Computed values

Within r2SCAN+rVV10, monoclinic FeTaO$_{4}$ (iron orthotantalate) in P2/c, No. 13 is found to have an enthalpy of formation of -2.55 eV per atom. Within r2SCAN+rVV10, orthorhombic Ca$_{3}$GaAs$_{3}$ in Cmce, No. 64 is found to have an enthalpy of formation of -1.19 eV per atom.